Simulation summary

r2SCAN meta-GGA gives Sc4NiAu3 [P4/mmm] a Sc 3d partial density of states at the Fermi level per eV per Sc atom of 0.71, a Ni 3d partial density of states at the Fermi level per eV per Ni atom of 0.52 and an Au 5d partial density of states at the Fermi level per eV per Au atom of 0.095.
r2SCAN meta-GGA predicts that Sc3Nb2C4 [C2/m] has a L* value of 71, a CIELAB a* of 1, a color parameter b* of 6 and a C* (CIELAB color) of 6.
r2SCAN meta-GGA predicts that Pd3AuSn2 [Pmc21] has a ρ × λ (worst axis) of 16.9 ×10⁻¹⁶ Ω m².
r2SCAN meta-GGA predicts that monoclinic Sn2IrLa2 [C2/m, No. 12] has an interband ε_2 at 0.5 eV of 36, an interband ε_2 at 0.75 eV of 28, an interband ε_2 at 1 eV of 21, an interband ε_2 at 1.25 eV of 18, an interband ε_2 at 1.5 eV of 17 and an interband ε_2 at 2 eV of 19.